1. Pd₃PtSe₈ (palladium platinum selenide) (space group R3̄): PBE (remark: doubtful: it includes the strain energy of another functional's geometry) energy of mixing from PdSe2 and PtSe2 in the Pa-3 structure 4.001 meV/atom